Simulation summary

At the DFT (PBEsol) level, triclinic FeGeO<sub>6</sub>H<sub>6</sub> in P1 shows a net moment of 0.3 μB/atom. According to RPBE, EuGa2Se4 in Fddd has a net moment of 0.0 μB/atom. According to r2SCAN+rVV10, hexagonal Pd<sub>2</sub>Si (palladium silicide) in P-62m has a net moment of 0.0 μB/atom. According to DFT-LDA, orthorhombic NiCeC<sub>2</sub> in Amm2 has a net moment of 0.0 μB/atom. According to MS2, beta-pyrochlore Os<sub>2</sub>CsO<sub>6</sub> has a net moment of 0.0 μB/atom. According to HSEsol, A15 niobium-tin in Pm-3n has a net moment of 0.2 μB/atom. According to optB86b-vdW, CuAl2-type iron digermanide (remark: in its own antiferromagnetic order) has a net moment of 0.0 μB/atom. According to optB86b-vdW, L12 Pt<sub>3</sub>Tm (remark: 4f moments left out) has a net moment of 0.0 μB/atom. According to vdW-DF-cx, α-chromia (remark: in its own antiferromagnetic order) has a net moment of 0.0 μB/atom. According to HSE06+D3, orthorhombic iron disilicide has a net moment of 0.0 μB/atom. According to optB88-vdW, cubic CrSi (chromium monosilicide) in P2<sub>1</sub>3 has a net moment of 0.1 μB/atom. According to HSE06 hybrid DFT, CdCl2-type nickel iodide (remark: in its own antiferromagnetic order) has a net moment of 0.0 μB/atom.